NaWO3 (Pm-3m)
functional: r2SCAN
transparency bandwidth above the lowest plasmon energy: 1.71 eV
width of the photon-energy range with indefinite permittivity: 0.00 eV
CIELAB chroma C*ab: 91
CIE L*: 92
colour coordinate a*: -17
b* value: 89

Zr2Hf7Mg5N14 (C2/m)
functional: r2SCAN
transparency bandwidth above the lowest plasmon energy: 0.00 eV
width of the photon-energy range with indefinite permittivity: 0.00 eV
CIELAB chroma C*ab: 28
CIE L*: 34
colour coordinate a*: 20
b* value: -19

BiCa5O5 (P4/mmm)
functional: r2SCAN
transparency bandwidth above the lowest plasmon energy: 2.08 eV
width of the photon-energy range with indefinite permittivity: 2.34 eV
CIELAB chroma C*ab: 42
CIE L*: 84
colour coordinate a*: -12
b* value: 40

Nb3N4 (Pm-3m)
functional: r2SCAN
transparency bandwidth above the lowest plasmon energy: 0.00 eV
width of the photon-energy range with indefinite permittivity: 0.00 eV
CIELAB chroma C*ab: 17
CIE L*: 78
colour coordinate a*: -15
b* value: 8

Bi3Ba6O2 (I4/mmm)
functional: r2SCAN
transparency bandwidth above the lowest plasmon energy: 0.85 eV
width of the photon-energy range with indefinite permittivity: 0.00 eV
CIELAB chroma C*ab: 4
CIE L*: 58
colour coordinate a*: -1
b* value: -4

TaTi2Sc7N10 (P2/m)
functional: r2SCAN
transparency bandwidth above the lowest plasmon energy: 0.00 eV
width of the photon-energy range with indefinite permittivity: 0.00 eV
CIELAB chroma C*ab: 26
CIE L*: 42
colour coordinate a*: 20
b* value: -16

K3C4S (P3m1)
functional: r²SCAN+rVV10
transparency bandwidth above the lowest plasmon energy: 1.37 eV
width of the photon-energy range with indefinite permittivity: 1.26 eV
CIELAB chroma C*ab: 36
CIE L*: 30
colour coordinate a*: 36
b* value: 0.0

ZnCuLi4Si2 (I-42d)
functional: r2SCAN
transparency bandwidth above the lowest plasmon energy: 0.66 eV
width of the photon-energy range with indefinite permittivity: 0.00 eV
CIELAB chroma C*ab: 27
CIE L*: 57
colour coordinate a*: -7
b* value: -26

CaY3O2N2 (P3m1)
functional: r2SCAN
transparency bandwidth above the lowest plasmon energy: 0.58 eV
width of the photon-energy range with indefinite permittivity: 0.53 eV
CIELAB chroma C*ab: 5
CIE L*: 47
colour coordinate a*: 1
b* value: -5

GeTeS2 (Pbcm)
functional: r²SCAN+rVV10
transparency bandwidth above the lowest plasmon energy: 0.32 eV
width of the photon-energy range with indefinite permittivity: 2.04 eV
CIELAB chroma C*ab: 22
CIE L*: 61
colour coordinate a*: 1
b* value: 22

LaCa3O4 (R-3m)
functional: r2SCAN
transparency bandwidth above the lowest plasmon energy: 0.17 eV
width of the photon-energy range with indefinite permittivity: 1.22 eV
CIELAB chroma C*ab: 35
CIE L*: 49
colour coordinate a*: -10
b* value: 34

ZnCuSe2 (P3m1)
functional: r2SCAN
transparency bandwidth above the lowest plasmon energy: 0.00 eV
width of the photon-energy range with indefinite permittivity: 0.00 eV
CIELAB chroma C*ab: 16
CIE L*: 33
colour coordinate a*: -1
b* value: -16

Hf2CaN3 (P-3m1)
functional: r2SCAN
transparency bandwidth above the lowest plasmon energy: 0.88 eV
width of the photon-energy range with indefinite permittivity: 0.21 eV
CIELAB chroma C*ab: 32
CIE L*: 45
colour coordinate a*: 32
b* value: 3

MgCu2S3 (Cc)
functional: r2SCAN
transparency bandwidth above the lowest plasmon energy: 0.08 eV
width of the photon-energy range with indefinite permittivity: 0.00 eV
CIELAB chroma C*ab: 53
CIE L*: 54
colour coordinate a*: 32
b* value: 42

Ti2Zr2LaBa3N8 (P4mm)
functional: r²SCAN+rVV10
transparency bandwidth above the lowest plasmon energy: 0.05 eV
width of the photon-energy range with indefinite permittivity: 0.14 eV
CIELAB chroma C*ab: 6
CIE L*: 56
colour coordinate a*: -3
b* value: -5

Mg2LiSbP (P3m1)
functional: r2SCAN
transparency bandwidth above the lowest plasmon energy: 0.00 eV
width of the photon-energy range with indefinite permittivity: 0.00 eV
CIELAB chroma C*ab: 20
CIE L*: 46
colour coordinate a*: 12
b* value: -16